Simulation summary

Q: What does PBE give for the trigonal GaInPSb (112̄0) surface (P3m1) (slab thickness = 6.4 Å)?
A: The surface energy is 0.3 J/m2.